Computed values

Compound; Space group; System; Functional; Remark; Result
Au6Sn3Bi (010) surface; Cmc21; 10.8 Å film; HISS; -; computed band-gap energy 0.00 eV
Ba2Zn (110) surface; I4/mmm; 5.7 Å film; r2SCAN+SOC; doubtful: it includes the strain energy of another functional's geometry; E_surf 0.39 J m⁻²